DFT results

Mo(C6H6)2 on TiN(111) with surface NH groups at full coverage in the next nitrogen lattice positions, molecular adsorption, coverage 1.08 nm⁻² by r2SCAN+rVV10 (remark: not checked against measurements; an idealized termination) => adsorption energy (negative if bound) -0.66 eV
wurtzite AlN, substitutional rhenium on the aluminum site, electrically neutral by r2SCAN meta-GGA => displacement of Re from the lattice site 0.41 Å